Calculated properties

Crystal	Space group	System	Functional	Remark	Result
rock-salt PY	-	yttrium-site zirconium (Zr_Y), doped with 12.5% zirconium	PBEsol	-	density of states within about 0.4 eV of the Fermi energy 0.162 states/eV per atom
Ba3O9TaTi2	#164	-	PBEsol	-	density of states within about 0.4 eV of the Fermi energy 0.203 states/eV per atom
MoS2Se2V	#187	neutral molybdenum vacancy defect (Va_Mo), supercell size: 24 atoms	optB88-vdW	-	density of states within about 0.4 eV of the Fermi energy 0.615 states/eV per atom; spin polarisation of the electronic states near the Fermi level 2.93 %; total spin moment per cell 4.526 μ_B; maximum atom-resolved spin moment 0.895 μ_B
CaF2-type NiSi2	-	nickel-site manganese (Mn_Ni), sublattice concentration 1/8	PBE	-	density of states within about 0.4 eV of the Fermi energy 0.267 states/eV per atom
NbRu6Ti5	#139	neutral titanium-on-ruthenium antisite defect (Ti_Ru) (next to 2 Nb and 6 Ti), supercell size: 24 atoms	r2SCAN	doubtful	density of states within about 0.4 eV of the Fermi energy 0.433 states/eV per atom
VZn3	#221	neutral vanadium vacancy defect (Va_V), supercell size: 32 atoms	PBEsol	-	density of states within about 0.4 eV of the Fermi energy 0.591 states/eV per atom
AgAu	P4/mmm	-	RPBE	-	density of states within about 0.4 eV of the Fermi energy 0.287 states/eV per atom; G_VRH 23.66 GPa; E_VRH 65.63 GPa; enthalpy of mixing ΔH_mix with respect to pure Fm-3m silver and Fm-3m gold -59.80 meV/atom
Ge2O8SiW	#71	neutral tungsten-on-germanium antisite defect (W_Ge), supercell size: 24 atoms	PBEsol	-	density of states within about 0.4 eV of the Fermi energy 0.299 states/eV per atom